Formula; Symmetry; Case; Functional; Remark; Result
β-gallium sesquioxide; -; point defect La(Ga), 1×10²⁰ cm⁻³ neutral defects on octahedrally coordinated Ga sites, at 300 K within the relaxation time approximation; HSE06 (partly with r2SCAN force constants) + T-matrix and Boltzmann transport; the same calculation in r2SCAN missed its lab check; "cut-off frequency below which phonon modes account for 50% of the lattice heat conduction 2.2 THz; phonon MFP at 50% thermal conductivity accumulation 40 nm"
atomic O adsorbed on Ru(10-15) precovered with 1.8 (EtCp) per nm²; -; 1.69 nm² cell; optB88-vdW//rev-vdW-DF2; "the same calculation in rev-vdW-DF2 missed its lab check on clean surfaces; the clean surface's cell may differ in width"; change in E_ads with respect to the pristine surface (positive = less strongly bound) -0.18 eV
gas-phase reaction AlH3(NMe3) + H2O → AlH2(OH)(NMe3) + H2; -; -; r2SCAN-D4//PBE0-D3(BJ); not checked against measurements; ΔH_rxn at 298 K -126.4 kJ mol⁻¹
amorphous InGaZnO_x (In/Ga/Zn molar ratio 1/1/2); -; "In atom (bonded to 6 O; 3.95 Å from the defect) at an O vacancy (charge +2; the missing O was bonded to 3 In and 1 Zn; nearest metals In at 2.1 Å, In at 2.2 Å, Zn at 2.4 Å, In at 2.8 Å and Zn at 3.5 Å)"; HSE06 on r2SCAN geometries; "such values missed their lab check, which had only other elements; a learned potential made the glass; includes a lasting rearrangement of the glass"; indium-115 quadrupolar coupling C_Q -66 MHz
solid HgI2; -; molecular crystal, space group Cmc21, 2 formula units per primitive cell; rev-vdW-DF2; -; "calculated density 6.444 g/cm3; shortest cell axis length 4.597 Å; intermediate unit cell dimension 7.454 Å; lattice constant along the longest cell axis 13.668 Å; lowest optical phonon frequency ω_opt(Γ) 10 cm-1"
amorphous AlOF (a-AlOF); -; reaction Al(NH3)2* + 3 F* → Al vacancy + AlF3(NH3)2(g) at a top Al atom (originally bonded to 4 F and 2 O), on a reconstructed surface, cell area 1.39 nm²; rev-vdW-DF2//r2SCAN+rVV10; "not checked against measurements; a state may be metastable; one site of one small amorphous model"; desorption energy of the etching product 3.34 eV
CuAl2; I4/mcm; (110) surface, outer planes as cut: Al2/Al/Cu2/Al at depths of 0.0/1.4/2.1/2.9 Å, axes: 6.0 × 6.0 × 4.9 Å; r2SCAN+rVV10//rev-vdW-DF2; not checked against measurements; work function φ 4.48 eV
Al(CH3)Cl adsorbed on Rh(111); -; -; rev-vdW-DF2; some starts fell apart, so it may be short-lived; "Bader net charge Q_ads 0.75 e; adsorption-induced work function change at a coverage of one adsorbate per 1.01 nm² -0.17 eV; harmonic ν_max of the adsorbate 3028 cm-1"
amorphous SiO2 with 4.1 OH per nm²; -; butanal adsorbed, 1.45 nm² cell; transition-state theory on HSE06-D3(BJ)//r2SCAN+rVV10; "not checked against measurements; one patch of a glass that a learned potential made; the slab has a lower form"; "Arrhenius E_des for intact molecular desorption at 250 °C 1.12 eV; log10[k_des,mol (s⁻¹)] at 150 °C 4.6; log10[k_des,mol (s⁻¹)] at 250 °C 7.2; log10[k_des,mol (s⁻¹)] at 350 °C 8.9; log10[k_des,mol (s⁻¹)] at 450 °C 10.1"
beta-trisilicon tetranitride; P63/m, No. 176; point defect As(N), N site with 3 Si ligands, mean bond length 1.74 Å, net spin moment 1 μB when the charge is +1 and 0 μB when it is 0, metastable geometry at charge +1; HSE06; one charge is never the lowest (negative U); "configuration coordinate displacement ΔQ for the +1/0 transition 2.82 amu^½ Å; ΔR_max between charge states +1 and 0 0.43 Å"
bare Au(111); -; ordered monolayer of the phosphonic acid C6H7O3P (R-PO(OH)2 → RPO3H* + ½ H2, R = phenyl); rev-vdW-DF2; "not checked against measurements; without the herringbone reconstruction; a small difference, which magnifies errors"; "incremental reaction energy per added molecule (3.43 → 3.92 nm⁻², negative if exothermic) -1.3 eV; incremental reaction energy per added molecule (3.92 → 4.58 nm⁻², negative if exothermic) -1.7 eV"
clean RuAl(110) slab; -; "C atom (in C2H5S; bonded to 3 H and C) of reacted EtSH (split into C2H5S (on Ru) and H (on Ru)), adsorption density 1.00 nm⁻²"; PBEsol ΔSCF on r2SCAN+rVV10 geometries; "its lab check passed, but had no case like this; other products may be lower"; C 1s BE (vs. EF, one-point calibration to experiment) 284.76 eV
Zn7Ta6; R-3m, No. 166; cell and coordinates from the r²SCAN meta-GGA; PBEsol + Boltzmann transport with a constant mean free path; the same calculation in r2SCAN missed its lab check; "ordinary Hall coefficient R0 at 295 K in a weak field parallel to a (negative for electron-like carriers) 1.66 ×10⁻¹⁰ m³/C; ordinary part of the weak-field Hall coefficient at 295 K for H//c (RH < 0 if electron-like) -25.9 ×10⁻¹⁰ m³/C; directionally averaged low-field Hall coefficient R0 at T = 295 K -7.54 ×10⁻¹⁰ m³/C"
Si2H6 adsorbate on Si-terminated NbSi2(10-12) bearing 5.2 I atoms nm⁻²; -; 1.53 nm² surface supercell; rev-vdW-DF2; a rough estimate, and no saddle; E_pen through the adlayer (relative to the gas phase) 0.16 eV
a free-standing (110) film of 6 cation layers cut from tetragonal (P42/nmc) Hf0.5Zr0.5O2; -; indexed on a 3.6 × 3.6 × 5.2 Å cell, Hf and Zr in alternate planes, with 2 H2O taken up on each face per 26 Å² cell; PBEsol on r2SCAN+rVV10 geometries; "the same calculation in r2SCAN+rVV10 missed its lab check; it may have no barrier to the lower form; only metastable"; "γ_surf (mean of both faces, relative to the crystal and free H2O at 0 K) -0.31 J m⁻²; reaction energy per H2O taken up by the bare film (negative if exothermic) -1.780 eV"
substitutional Al at the Ni site 0.3 Å below the Ni/Si-terminated NiSi(111) surface; -; lattice constants ordered b < a < c; BEEF-vdW on rescaled rev-vdW-DF2 geometries; the same calculation in rev-vdW-DF2 missed its lab check on pure metals; "substitution energy of Al for Ni relative to solid Al and ferromagnetic bulk Ni 0.76 eV; E_seg (vs. equivalent site 4.0 Å deep, negative when this site is preferred) -1.02 eV"
zinc-blende GaAs; F-43m; P on Ga's site, charge +2, no free-carrier scattering, 1e20 defects/cm³, 300 K, relaxation-time approximation; r2SCAN + T-matrix and Boltzmann transport; "this method missed its lab check on dopants that give free carriers; the defect's scattering is probably a little low"; "cut-off frequency below which phonon modes account for 50% of the lattice heat conduction 1.5 THz; phonon MFP at 50% thermal conductivity accumulation 270 nm"
wurtzite Al0.75Sc0.25N with Y on 16.7% of the cation sites; -; stress-free, one quasi-random Al28Sc12Y8N48 cell; LDA; not checked against measurements; "a-axis lattice constant 3.335 Å; c 4.970 Å"
Si0.5Ge0.5(100)-(2×1), with one Cl on each dimer atom; -; "etch step (*Si)GeCl3 + *Si-Cl → *Si-*Si + GeCl4(g), where the two that stay were already bonded before the step (GeCl4 leaving, with a neighbour's Cl; once the site has reacted with 2 Cl2), at a site where one Ge atom starts bonded to Cl at 2.17, Cl at 2.17, Cl at 2.17, Si at 2.52 Å, 1.22 nm² cell"; HSE06-D3(BJ)//r2SCAN+rVV10; "not checked against measurements; includes the strain of a crowded layer; one random arrangement of the alloy"; "reaction energy to the separated products, at the best site found 0.41 eV; reaction energy to the adsorbed products, before desorption 0.02 eV"
Mo; Im-3m; V migration by the vacancy mechanism, path: the lowest for long-range travel, on Mo's site, paired with a vacancy of Mo; PBEsol; "a rival form or path lies close; this method missed its lab check"; "activation energy for migration under hydrostatic strain, volume change -1.5% 1.423 eV; activation energy for migration under hydrostatic strain, volume change +1.5% 1.372 eV; activation energy for migration in the most favorable orientation, (110) biaxial strain of -2% 1.352 eV; activation energy for migration in the most favorable orientation, (110) biaxial strain of +2% 1.280 eV; migration energy at -1% strain under uniaxial stress along [100], most favorable orientation 1.401 eV; migration energy at +1% strain under uniaxial stress along [100], most favorable orientation 1.384 eV"
C15 CaAl2; Fd-3m, No. 227; Fuchs–Sondheimer p = 0, no grain-boundary scattering, averaged over orientations; RPBE + a Boltzmann size-effect model; "not checked against measurements; its bulk resistivity comes from a calculation that missed its lab check"; "film resistivity ρ at t = 5 nm, T = 295 K 21.6 micro-ohm cm; film resistivity ρ at t = 10 nm, T = 295 K 16.2 micro-ohm cm; film resistivity ρ at t = 20 nm, T = 295 K 13.4 micro-ohm cm; film resistivity ρ at t = 50 nm, T = 295 K 11.7 micro-ohm cm"
C2H6 adsorbate on a clean TiN(100) substrate; -; molecular adsorption, coverage 0.86 nm⁻²; rev-vdW-DF2; the same calculation in r2SCAN+rVV10 missed its lab check; adsorbate binding energy Eb (more negative = stronger binding) -0.26 eV
amorphous InGaZnO4 of low density (5.24 g/cm³); -; "O atom (bonded to 1 In and 3 Zn; 3.35 Å from the defect) at interstitial H (charge +1; as a hydroxyl; nearest metals Ga at 2.3 Å, Zn at 2.5 Å, In at 2.6 Å, Ga at 2.8 Å and Zn at 3.4 Å)"; r2SCAN; "not checked against measurements; a learned potential made the glass; includes a lasting rearrangement of the glass; without the cell's charged background, about 0.2 eV higher per unit of positive charge; with the core hole its sign may differ"; "initial-state oxygen 1s core-electron binding energy minus its mean value in the film without defects 0.21 eV; defect-induced initial-state shift in the O 1s binding energy of the same atom -0.06 eV"
monoclinic ZrO2, space group P21/c, doped with magnesium (3.12% of cation sites) and containing 1.56% compensating oxygen vacancies; -; epitaxially strained to the (001) plane of the polar phase at -2% biaxial strain, in its own lowest-energy orientation, single Zr31MgO63 SQS; r2SCAN+rVV10; not checked against measurements; "average clamped static dielectric constant 18.3; static permittivity normal to the film at fixed strain, with its long axis along the film's normal and its twofold axis in the film's plane 15.8; one third of the trace of the optical dielectric tensor 4.83; lowest principal clamped static permittivity ε^S 15.6; second-largest principal static permittivity at constant strain 19.4; largest principal static relative permittivity ε^S 20.0"